Simulation summary

V₂N [P3̄1m], vacancy-mediated gold diffusion, on the V sublattice, in a pair with one V vacancy
functional: RPBE on r2SCAN geometries
remark: not checked against measurements; the host rearranges differently round the pair and the lone vacancy
impurity–vacancy binding energy (positive if attractive): 1.02 eV

OsAl [Pm3̄m], vacancy-mediated silicon diffusion, begun from Si on an Os site and an Os vacancy, lowest pair configuration with Si relocated to an Al site
functional: DFT-r2SCAN
remark: not checked against measurements; the host rearranges differently round the pair and the lone vacancy
impurity–vacancy binding energy (positive if attractive): 1.10 eV

WC [P6̄m2], vacancy-mediated rhenium diffusion, substitutional on the W site, paired with V_W
functional: PBEsol on r2SCAN geometries
remark: not checked against measurements
impurity–vacancy binding energy (positive if attractive): 0.13 eV

W₂C [P3̄1m], vacancy-mediated potassium diffusion, substitutional on the W site, paired with V_W
functional: PBEsol on r2SCAN geometries
remark: not checked against measurements
impurity–vacancy binding energy (positive if attractive): 1.99 eV

MoC [P6̄m2], vacancy-mediated tin diffusion, substitutional on the Mo site, paired with V_Mo
functional: PBEsol on r2SCAN geometries
remark: not checked against measurements; the host rearranges differently round the pair and the lone vacancy
impurity–vacancy binding energy (positive if attractive): 1.29 eV

TaN [P-6m2], Sn migration by the vacancy mechanism, on N's site, paired with a vacancy of N
functional: DFT-r2SCAN
remark: not checked against measurements; may not be converged with the cell's size; a structure wasn't relaxed in its final electronic state
impurity–vacancy binding energy (positive if attractive): 0.76 eV

IrSi [Pnma], vacancy-mediated ruthenium diffusion, at an Ir lattice site with a paired Ir vacancy, cell axes ordered b < a < c
functional: DFT-r2SCAN
remark: not checked against measurements
impurity–vacancy binding energy (positive if attractive): 0.03 eV

CuAl₂ [I4/mcm], vacancy-mediated potassium diffusion, substitutional on the Al site, paired with V_Al
functional: RPBE on r2SCAN geometries
remark: not checked against measurements
impurity–vacancy binding energy (positive if attractive): 1.40 eV

NiSi₂ [Fm3̄m], vacancy-mediated bismuth diffusion, substitutional on the Si site, paired with V_Si
functional: PBEsol on r2SCAN geometries
remark: not checked against measurements
impurity–vacancy binding energy (positive if attractive): 0.91 eV

NbB2 [P6/mmm], Pd migration by the vacancy mechanism, on Nb's site, paired with a vacancy of Nb
functional: PBEsol on r2SCAN geometries
remark: not checked against measurements
impurity–vacancy binding energy (positive if attractive): 0.10 eV

NbN [P6̄m2], vacancy-mediated germanium diffusion, substitutional on the Nb site, paired with V_Nb
functional: optB86b-vdW on r2SCAN geometries
remark: not checked against measurements
impurity–vacancy binding energy (positive if attractive): 0.13 eV

TaB₂ [P6/mmm], vacancy-mediated calcium diffusion, substitutional on the Ta site, paired with V_Ta
functional: optB86b-vdW on r2SCAN geometries
remark: not checked against measurements
impurity–vacancy binding energy (positive if attractive): 0.00 eV

RuSi [Pm3̄m], vacancy-mediated hafnium diffusion, substitutional on the Si site, paired with V_Si
functional: PBEsol on r2SCAN geometries
remark: not checked against measurements
impurity–vacancy binding energy (positive if attractive): 0.16 eV

Ni₂Si [Pnma], vacancy-mediated lithium diffusion, at a Ni lattice site with a paired Ni vacancy, cell axes ordered b < a < c
functional: DFT-r2SCAN
remark: not checked against measurements
impurity–vacancy binding energy (positive if attractive): 0.13 eV

TiSi [Pnma], vacancy-mediated platinum diffusion, replacing titanium, paired with a titanium vacancy, with b < c < a
functional: optB86b-vdW on r2SCAN geometries
remark: not checked against measurements
impurity–vacancy binding energy (positive if attractive): 0.51 eV

RuTi [Pm-3m], Zn migration by the vacancy mechanism, on Ru's site, paired with a vacancy of Ru
functional: PBEsol on r2SCAN geometries
remark: not checked against measurements
impurity–vacancy binding energy (positive if attractive): 0.04 eV

AuAl₂ [Fm3̄m], vacancy-mediated osmium diffusion, substitutional on the Al site, paired with V_Al
functional: PBEsol on r2SCAN geometries
remark: not checked against measurements
impurity–vacancy binding energy (positive if attractive): 1.72 eV

TiB₂ [P6/mmm], vacancy-mediated chromium diffusion, substitutional on the Ti site, paired with V_Ti
functional: PBEsol on r2SCAN geometries
remark: not checked against measurements; may not be converged with the cell's size
impurity–vacancy binding energy (positive if attractive): 0.50 eV

Ni₃Si [Pm3̄m], vacancy-mediated cadmium diffusion, substitutional on the Ni site, paired with V_Ni
functional: optB86b-vdW on r2SCAN geometries
remark: not checked against measurements
impurity–vacancy binding energy (positive if attractive): 0.44 eV

ZrC [Fm3̄m], vacancy-mediated cadmium diffusion, substitutional on the Zr site, paired with V_Zr
functional: DFT-r2SCAN
remark: not checked against measurements
impurity–vacancy binding energy (positive if attractive): 3.06 eV

Ni₂Al₃ [P3̄m1], vacancy-mediated zinc diffusion, substitutional on the Al site, paired with V_Al
functional: PBEsol on r2SCAN geometries
remark: not checked against measurements
impurity–vacancy binding energy (positive if attractive): 0.00 eV

RuAl [Pm3̄m], vacancy-mediated yttrium diffusion, substitutional on the Ru site, paired with V_Ru
functional: RPBE on r2SCAN geometries
remark: not checked against measurements
impurity–vacancy binding energy (positive if attractive): 0.19 eV

ScAl [Pm3̄m], vacancy-mediated gold diffusion, substitutional on the Sc site, paired with V_Sc
functional: DFT-r2SCAN
remark: not checked against measurements
impurity–vacancy binding energy (positive if attractive): 0.16 eV

Ta₂C [P3̄m1], vacancy-mediated iridium diffusion, substitutional on the Ta site, paired with V_Ta
functional: DFT-r2SCAN
remark: not checked against measurements; the host rearranges differently round the pair and the lone vacancy
impurity–vacancy binding energy (positive if attractive): 0.69 eV